Ba3Fe2O8 [R-3m] was studied in CHGNet 0.3.0 (machine-learned potential), where its compression modulus equals 58 GPa.
Pb3SSe5Sn3 [P3m1] was studied in r²SCAN, where its theoretical largest gap near E_F equals 0.351 eV and its theoretical ε(lowest unoccupied) − ε(highest occupied) equals 0.351 eV.
Within r²SCAN, a substitutional Zn impurity at the As site (9-fold site) in As4CaPd6 [P-6m2] (site fraction 1/12) is found to have an electronic density of states near the Fermi level (within about 0.4 eV) of 0.455 states/eV per atom.
Within r²SCAN, C54 Si2Ti is found to have a theoretical VBM–CBM gap of 0.00 eV. Experiment gives Si2Ti (Fddd) a band gap of 0 eV (face-centred orthorhombic, a metal, no gap).
The (11-20) face of Mg2SeTe [R3m] (15.3 Å thick film) was studied in HSE06, where its average nearest-neighbor distance equals 2.602 Å, its film thickness t from the outermost nuclear positions equals 13.92 Å and its shortest interatomic distance equals 2.490 Å.
Within PBEsol, NbNi2 [P6_3/mmc] is found to have an atomic volume of 12.5 A^3/atom.
Within PBEsol, a film, in (001) orientation, of Nb8TaTi2 (slab thickness of about 12 Å, indexed in the ordered cell, Nb atoms nearest the surface replaced with Zr) is found to have an electronic density of states near the Fermi level (within about 0.2 eV) of 1.463 states/eV per atom.
A film, in (10-10) orientation, of B2Fe (roughly 10 angstroms thick) was studied in r²SCAN+SOC (remark: doubtful), where its vacuum work function equals 4.29 eV.
A substitutional Si impurity at the Cu site in B2 CuPd (site fraction 1/16) was studied in PBEsol, where its electronic density of states near the Fermi level (within about 0.4 eV) equals 0.642 states/eV per atom.
Al2As3In [Cmc2_1] was studied in r²SCAN+rVV10, where its hole effective mass m_h* harmonically averaged over directions equals 0.267 m_e and its mixing enthalpy with respect to P63mc InAs and P63mc AlAs equals -2.263 meV per atom.
Within r²SCAN+D3(BJ), Cd4NO15Sn8Zn4 [Cm] (remark: doubtful: the moment doesn't fit the electron count, so bands are partly filled on this k-mesh) is found to have a maximum atom-resolved spin moment of 0.116 μ_B.
Within r²SCAN, a neutral missing Nb atom in BNbPt [Cmcm] (30-atom supercell) is found to have a mean outward displacement of first-shell atoms from the defect site of -0.032 Å and a greatest distance moved by any host atom of 0.247 Å.